Relaxed structures from a DFT study of CH3CH2O adsorbed on Rh(111) precovered with 1.3 hfac per nm²

They can include metastable forms and reference structures, such as a clean host or a free molecule. Learned potentials proposed many of the starting structures, and made any amorphous part.

A slab (C12F12H7O5Rh100), relaxed in rev-vdW-DF2 with the first 50 atoms held:
136
Lattice="13.4753 0 0 -6.7377 11.67 0 0 0 25" pbc="T T F"
Rh 0 1.556 6
Rh 2.695 1.556 6
Rh 5.39 1.556 6
Rh 8.085 1.556 6
Rh 10.78 1.556 6
Rh -1.347 3.89 6
Rh 1.348 3.89 6
Rh 4.043 3.89 6
Rh 6.738 3.89 6
Rh 9.433 3.89 6
Rh -2.695 6.224 6
Rh 0 6.224 6
Rh 2.695 6.224 6
Rh 5.39 6.224 6
Rh 8.085 6.224 6
Rh -4.043 8.558 6
Rh -1.347 8.558 6
Rh 1.348 8.558 6
Rh 4.043 8.558 6
Rh 6.738 8.558 6
Rh -5.39 10.892 6
Rh -2.695 10.892 6
Rh 0 10.892 6
Rh 2.695 10.892 6
Rh 5.39 10.892 6
Rh 1.348 0.778 8.2
Rh 4.043 0.778 8.2
Rh 6.738 0.778 8.2
Rh 9.433 0.778 8.2
Rh 12.128 0.778 8.2
Rh 0 3.112 8.2
Rh 2.695 3.112 8.2
Rh 5.39 3.112 8.2
Rh 8.085 3.112 8.2
Rh 10.78 3.112 8.2
Rh -1.347 5.446 8.2
Rh 1.348 5.446 8.2
Rh 4.043 5.446 8.2
Rh 6.738 5.446 8.2
Rh 9.433 5.446 8.2
Rh -2.695 7.78 8.2
Rh 0 7.78 8.2
Rh 2.695 7.78 8.2
Rh 5.39 7.78 8.2
Rh 8.085 7.78 8.2
Rh -4.043 10.114 8.2
Rh -1.347 10.114 8.2
Rh 1.348 10.114 8.2
Rh 4.043 10.114 8.2
Rh 6.738 10.114 8.2
Rh 1.341 2.328 10.348
Rh 1.345 7.007 10.34
Rh 4.04 6.999 10.339
Rh 6.744 7.001 10.344
Rh 10.778 0.002 10.376
Rh -1.348 2.338 10.366
Rh 4.041 2.336 10.354
Rh 6.749 2.336 10.354
Rh 9.465 2.321 10.394
Rh 2.665 4.649 10.395
Rh -2.682 4.678 10.426
Rh -0.007 4.685 10.379
Rh 5.387 4.689 10.393
Rh 8.102 4.66 10.357
Rh -4.033 6.995 10.371
Rh -1.358 7.006 10.359
Rh -2.721 9.321 10.372
Rh -0.004 9.339 10.353
Rh 2.685 9.314 10.431
Rh 8.075 9.315 10.42
Rh 5.385 9.351 10.368
Rh -4.052 11.661 10.355
Rh -1.351 11.664 10.351
Rh 1.355 11.666 10.357
Rh 6.721 11.659 10.369
Rh 2.728 1.553 12.52
Rh 5.399 1.557 12.522
Rh 8.08 1.565 12.535
Rh 4.042 3.879 12.527
Rh 6.733 3.874 12.522
Rh 9.43 3.875 12.531
Rh -1.338 3.951 12.546
Rh 0.058 6.24 12.516
Rh 2.708 6.201 12.508
Rh 8.086 6.18 12.507
Rh 4.022 8.556 12.547
Rh 6.758 8.559 12.547
Rh -5.376 10.908 12.521
Rh -2.685 10.915 12.52
Rh -0.004 10.931 12.517
Rh 2.659 10.883 12.526
Rh 0.052 1.536 12.551
Rh 1.341 3.876 12.598
Rh 5.395 6.183 12.56
Rh 1.34 8.542 12.598
Rh -4.046 8.572 12.593
Rh -1.351 8.618 12.551
Rh 5.397 10.913 12.565
Rh -2.694 6.244 12.746
Rh 10.795 1.557 12.772
O 5.382 7.803 13.979
O -0.089 3.618 14.261
O 0.372 7.462 14.254
C -0.279 2.249 14.469
C -0.919 7.956 14.465
O -3.992 8.097 14.574
O 5.121 11.167 14.566
C 11.744 1.944 14.678
C -1.888 6.828 14.659
C 11.193 0.623 14.768
C -3.313 6.977 14.76
H -1.452 5.942 15.14
H 11.183 2.739 15.184
F 8.121 5.85 15.336
F 1.935 2.218 15.397
C 5.288 7.914 15.426
F 0.084 9.924 15.398
F 2.536 11 15.358
H 3.123 7.913 15.482
C 0.667 1.769 15.584
H 3.87 6.289 15.626
C -0.893 9.003 15.59
F 0.722 0.428 15.696
C 9.994 0.427 15.704
F 9.153 1.486 15.734
F 9.983 4.769 15.732
C 9.426 6.004 15.693
H 5.387 8.986 15.659
F -2.057 9.664 15.728
H 6.152 7.369 15.836
C 3.97 7.35 15.905
F 0.249 2.26 16.783
F -0.629 8.391 16.778
F 10.44 0.224 16.967
F 9.434 6.492 16.953
H 3.916 7.424 17.002

A slab (C12F12H7O5Rh100), relaxed in rev-vdW-DF2 with the first 50 atoms held:
136
Lattice="13.4753 0 0 -6.7377 11.67 0 0 0 25" pbc="T T F"
Rh 0 1.556 6
Rh 2.695 1.556 6
Rh 5.39 1.556 6
Rh 8.085 1.556 6
Rh 10.78 1.556 6
Rh -1.347 3.89 6
Rh 1.348 3.89 6
Rh 4.043 3.89 6
Rh 6.738 3.89 6
Rh 9.433 3.89 6
Rh -2.695 6.224 6
Rh 0 6.224 6
Rh 2.695 6.224 6
Rh 5.39 6.224 6
Rh 8.085 6.224 6
Rh -4.043 8.558 6
Rh -1.347 8.558 6
Rh 1.348 8.558 6
Rh 4.043 8.558 6
Rh 6.738 8.558 6
Rh -5.39 10.892 6
Rh -2.695 10.892 6
Rh 0 10.892 6
Rh 2.695 10.892 6
Rh 5.39 10.892 6
Rh 1.348 0.778 8.2
Rh 4.043 0.778 8.2
Rh 6.738 0.778 8.2
Rh 9.433 0.778 8.2
Rh 12.128 0.778 8.2
Rh 0 3.112 8.2
Rh 2.695 3.112 8.2
Rh 5.39 3.112 8.2
Rh 8.085 3.112 8.2
Rh 10.78 3.112 8.2
Rh -1.347 5.446 8.2
Rh 1.348 5.446 8.2
Rh 4.043 5.446 8.2
Rh 6.738 5.446 8.2
Rh 9.433 5.446 8.2
Rh -2.695 7.78 8.2
Rh 0 7.78 8.2
Rh 2.695 7.78 8.2
Rh 5.39 7.78 8.2
Rh 8.085 7.78 8.2
Rh -4.043 10.114 8.2
Rh -1.347 10.114 8.2
Rh 1.348 10.114 8.2
Rh 4.043 10.114 8.2
Rh 6.738 10.114 8.2
Rh 2.694 4.662 10.343
Rh 1.345 7.005 10.341
Rh 4.048 7.005 10.337
Rh 6.747 6.998 10.345
Rh 5.395 9.341 10.345
Rh 0.002 0.013 10.376
Rh -1.332 2.337 10.381
Rh 1.344 2.331 10.356
Rh 4.034 2.331 10.368
Rh 6.735 2.336 10.352
Rh 9.447 2.34 10.356
Rh -2.665 4.679 10.436
Rh 0.003 4.67 10.421
Rh 5.369 4.675 10.432
Rh 8.098 4.667 10.356
Rh -4.028 6.992 10.372
Rh -1.352 7.002 10.362
Rh -2.719 9.321 10.375
Rh -0.002 9.336 10.354
Rh 2.686 9.312 10.431
Rh 8.079 9.32 10.422
Rh -4.05 11.663 10.355
Rh -1.355 11.663 10.353
Rh 1.349 11.664 10.354
Rh 4.044 11.669 10.358
Rh 5.411 1.547 12.516
Rh 10.748 1.538 12.522
Rh 8.09 1.563 12.525
Rh 6.742 3.872 12.525
Rh 9.433 3.867 12.531
Rh 1.387 3.952 12.513
Rh 0.06 6.232 12.525
Rh 2.725 6.245 12.487
Rh 8.095 6.181 12.507
Rh -5.392 10.885 12.515
Rh -2.682 10.911 12.52
Rh 0.01 10.928 12.517
Rh 2.691 10.892 12.531
Rh 5.384 10.918 12.524
Rh 2.723 1.532 12.598
Rh -1.308 3.883 12.606
Rh 4.035 3.903 12.593
Rh 5.408 6.204 12.558
Rh -4.04 8.564 12.595
Rh -1.342 8.619 12.565
Rh 1.345 8.552 12.598
Rh 4.034 8.584 12.556
Rh 6.757 8.572 12.555
Rh 0.008 1.517 12.707
Rh -2.679 6.236 12.746
O 5.381 7.792 13.99
O 2.485 3.632 14.293
O 0.393 7.444 14.252
C 2.346 2.288 14.524
O -0.599 3.595 14.546
C -0.894 7.942 14.473
O -3.963 8.098 14.576
C 0.999 1.688 14.658
C -0.313 2.306 14.703
C -1.867 6.816 14.664
C -3.293 6.97 14.755
H 1.037 0.704 15.136
H -1.439 5.921 15.135
F 10.863 1.839 15.259
F 8.126 5.863 15.31
F 4.589 2.226 15.392
C 5.268 7.795 15.437
F 0.138 9.899 15.406
H 4.146 5.945 15.538
H 3.133 7.424 15.461
C 12.15 1.593 15.62
C 3.318 1.816 15.617
C -0.845 8.982 15.605
F 12.306 0.242 15.655
F 3.331 0.469 15.743
F 9.974 4.751 15.688
C 9.438 5.988 15.671
H 5.193 8.852 15.743
H 6.208 7.375 15.826
F -2.002 9.648 15.761
C 4.061 6.992 15.869
F 2.946 2.331 16.819
F -0.568 8.361 16.784
F -1.179 2.046 16.885
F 9.446 6.459 16.94
H 3.987 6.999 16.967

A slab (C12F12H7O5Rh100), relaxed in rev-vdW-DF2 with the first 50 atoms held:
136
Lattice="13.4753 0 0 -6.7377 11.67 0 0 0 25" pbc="T T F"
Rh 0 1.556 6
Rh 2.695 1.556 6
Rh 5.39 1.556 6
Rh 8.085 1.556 6
Rh 10.78 1.556 6
Rh -1.347 3.89 6
Rh 1.348 3.89 6
Rh 4.043 3.89 6
Rh 6.738 3.89 6
Rh 9.433 3.89 6
Rh -2.695 6.224 6
Rh 0 6.224 6
Rh 2.695 6.224 6
Rh 5.39 6.224 6
Rh 8.085 6.224 6
Rh -4.043 8.558 6
Rh -1.347 8.558 6
Rh 1.348 8.558 6
Rh 4.043 8.558 6
Rh 6.738 8.558 6
Rh -5.39 10.892 6
Rh -2.695 10.892 6
Rh 0 10.892 6
Rh 2.695 10.892 6
Rh 5.39 10.892 6
Rh 1.348 0.778 8.2
Rh 4.043 0.778 8.2
Rh 6.738 0.778 8.2
Rh 9.433 0.778 8.2
Rh 12.128 0.778 8.2
Rh 0 3.112 8.2
Rh 2.695 3.112 8.2
Rh 5.39 3.112 8.2
Rh 8.085 3.112 8.2
Rh 10.78 3.112 8.2
Rh -1.347 5.446 8.2
Rh 1.348 5.446 8.2
Rh 4.043 5.446 8.2
Rh 6.738 5.446 8.2
Rh 9.433 5.446 8.2
Rh -2.695 7.78 8.2
Rh 0 7.78 8.2
Rh 2.695 7.78 8.2
Rh 5.39 7.78 8.2
Rh 8.085 7.78 8.2
Rh -4.043 10.114 8.2
Rh -1.347 10.114 8.2
Rh 1.348 10.114 8.2
Rh 4.043 10.114 8.2
Rh 6.738 10.114 8.2
Rh 5.382 0 10.347
Rh 8.088 0.002 10.346
Rh 2.688 4.662 10.347
Rh 4.038 7.002 10.344
Rh 6.744 7.002 10.35
Rh 0.004 9.331 10.345
Rh 5.388 9.339 10.347
Rh 0.002 0.004 10.371
Rh 10.786 0.005 10.351
Rh -1.322 2.331 10.421
Rh 1.346 2.325 10.362
Rh 4.039 2.334 10.352
Rh 6.732 2.345 10.353
Rh 9.445 2.343 10.355
Rh -0.005 4.642 10.397
Rh -2.682 4.669 10.378
Rh 5.359 4.679 10.434
Rh 8.086 4.672 10.355
Rh -4.017 6.985 10.394
Rh -1.348 6.991 10.363
Rh 1.342 6.995 10.352
Rh -2.684 9.319 10.389
Rh 2.684 9.315 10.425
Rh 8.073 9.329 10.425
Rh -4.066 11.651 10.37
Rh 5.416 1.56 12.513
Rh 8.091 1.572 12.521
Rh 10.754 1.555 12.525
Rh 6.727 3.894 12.526
Rh 9.4 3.881 12.521
Rh 1.365 3.952 12.536
Rh 0.029 6.233 12.549
Rh 2.697 6.249 12.5
Rh 8.106 6.21 12.527
Rh -4.032 8.549 12.527
Rh -2.683 10.914 12.516
Rh 2.687 10.917 12.52
Rh 5.356 10.919 12.51
Rh 0.005 10.953 12.506
Rh 2.74 1.536 12.551
Rh -1.339 3.893 12.566
Rh 4.024 3.9 12.607
Rh 5.401 6.21 12.567
Rh -1.347 8.644 12.555
Rh 1.323 8.59 12.595
Rh 3.999 8.582 12.554
Rh 6.752 8.565 12.56
Rh -5.383 10.883 12.591
Rh 0.022 1.547 12.75
Rh -2.678 6.235 12.789
O 5.327 7.802 13.986
O -0.093 8.318 14.245
O 2.608 3.613 14.251
C 2.397 2.249 14.468
C -0.275 6.948 14.471
O -1.564 4.189 14.562
O -5.703 11.181 14.577
C 0.938 1.962 14.664
C -1.724 6.631 14.69
C 0.374 0.645 14.759
C -2.252 5.299 14.774
H 0.367 2.775 15.133
H -2.289 7.419 15.202
F 9.271 4.019 15.338
F 1.975 6.798 15.319
F 5.141 11.058 15.294
F 4.604 2.208 15.408
C 5.188 7.83 15.439
C 3.334 1.761 15.587
C 0.671 6.514 15.604
F 3.386 0.419 15.694
C 12.634 0.461 15.68
F 11.822 1.532 15.732
C 10.047 5.064 15.728
H 4.678 6.896 15.723
H 4.532 8.681 15.675
H 7.049 8.882 15.738
H 7.171 7.096 15.838
F 0.594 5.203 15.89
F 9.246 6.148 15.856
C 6.546 7.964 16.079
F 0.367 7.196 16.74
F 2.91 2.248 16.784
F 13.06 0.199 16.938
F 10.524 4.765 16.958
H 6.434 8.016 17.173

A slab (C12F12H7O5Rh100), relaxed in rev-vdW-DF2 with the first 50 atoms held:
136
Lattice="13.4753 0 0 -6.7377 11.67 0 0 0 25" pbc="T T F"
Rh 0 1.556 6
Rh 2.695 1.556 6
Rh 5.39 1.556 6
Rh 8.085 1.556 6
Rh 10.78 1.556 6
Rh -1.347 3.89 6
Rh 1.348 3.89 6
Rh 4.043 3.89 6
Rh 6.738 3.89 6
Rh 9.433 3.89 6
Rh -2.695 6.224 6
Rh 0 6.224 6
Rh 2.695 6.224 6
Rh 5.39 6.224 6
Rh 8.085 6.224 6
Rh -4.043 8.558 6
Rh -1.347 8.558 6
Rh 1.348 8.558 6
Rh 4.043 8.558 6
Rh 6.738 8.558 6
Rh -5.39 10.892 6
Rh -2.695 10.892 6
Rh 0 10.892 6
Rh 2.695 10.892 6
Rh 5.39 10.892 6
Rh 1.348 0.778 8.2
Rh 4.043 0.778 8.2
Rh 6.738 0.778 8.2
Rh 9.433 0.778 8.2
Rh 12.128 0.778 8.2
Rh 0 3.112 8.2
Rh 2.695 3.112 8.2
Rh 5.39 3.112 8.2
Rh 8.085 3.112 8.2
Rh 10.78 3.112 8.2
Rh -1.347 5.446 8.2
Rh 1.348 5.446 8.2
Rh 4.043 5.446 8.2
Rh 6.738 5.446 8.2
Rh 9.433 5.446 8.2
Rh -2.695 7.78 8.2
Rh 0 7.78 8.2
Rh 2.695 7.78 8.2
Rh 5.39 7.78 8.2
Rh 8.085 7.78 8.2
Rh -4.043 10.114 8.2
Rh -1.347 10.114 8.2
Rh 1.348 10.114 8.2
Rh 4.043 10.114 8.2
Rh 6.738 10.114 8.2
Rh 1.354 2.335 10.345
Rh 4.049 2.327 10.35
Rh 5.388 4.67 10.346
Rh 1.349 7.003 10.35
Rh -4.032 11.665 10.348
Rh 0.017 0.01 10.418
Rh 8.079 0.005 10.371
Rh 10.788 -0.001 10.359
Rh 6.74 2.326 10.355
Rh 9.405 2.321 10.393
Rh 12.127 2.326 10.36
Rh 2.704 4.645 10.431
Rh 0.012 4.664 10.361
Rh 8.066 4.67 10.407
Rh 10.772 4.659 10.353
Rh -1.351 7.004 10.352
Rh 4.043 7.002 10.354
Rh 6.737 7.012 10.371
Rh 9.409 6.99 10.369
Rh -2.698 9.331 10.353
Rh 2.7 9.344 10.355
Rh 5.417 9.331 10.396
Rh 8.081 9.335 10.361
Rh -0.001 9.354 10.385
Rh -1.352 11.643 10.409
Rh 2.713 1.578 12.491
Rh 5.365 1.55 12.547
Rh 10.774 1.563 12.526
Rh -1.392 3.924 12.512
Rh 9.437 3.892 12.521
Rh 6.729 3.957 12.532
Rh -2.683 6.229 12.516
Rh -0.003 6.24 12.518
Rh 2.673 6.239 12.527
Rh 5.352 6.271 12.507
Rh -4.007 8.54 12.548
Rh -1.332 8.534 12.518
Rh 1.359 8.548 12.521
Rh 4.024 8.573 12.526
Rh 2.72 10.885 12.511
Rh 5.396 10.917 12.527
Rh -5.386 10.963 12.548
Rh -0.005 1.595 12.59
Rh 1.347 3.881 12.589
Rh 4.072 3.914 12.596
Rh 8.097 6.237 12.582
Rh -2.723 10.888 12.588
Rh -0.008 10.884 12.588
Rh 8.08 1.567 12.752
Rh 6.749 8.581 12.76
O 0.713 2.698 14.209
O 5.494 3.619 14.242
O -4.145 10.614 14.251
C 5.7 2.256 14.469
C -4.342 9.249 14.467
O 7.741 6.508 14.567
O 0.337 11.187 14.569
C 7.157 1.968 14.671
H -1.075 3.668 14.747
C 7.678 8.958 14.677
C 7.727 0.652 14.758
C 7.1 7.647 14.764
H 7.712 2.777 15.163
C -0.154 3.23 15.221
H 7.127 9.766 15.175
F 3.459 2.088 15.319
F 5.111 6.423 15.306
F -2.111 9.16 15.348
F 2.952 11.068 15.337
H 0.857 5.13 15.394
C 4.76 1.788 15.592
C -3.389 8.763 15.572
C 8.946 0.481 15.679
F 9.772 1.56 15.681
F -3.381 7.421 15.709
C 5.875 7.482 15.678
F 5.078 8.577 15.704
F 4.836 0.47 15.831
H -0.488 2.378 15.838
C 0.569 4.28 16.035
H 1.477 3.859 16.488
F 5.073 2.434 16.748
H -0.089 4.654 16.833
F -3.764 9.29 16.767
F 8.528 0.292 16.95
F 6.288 7.25 16.945
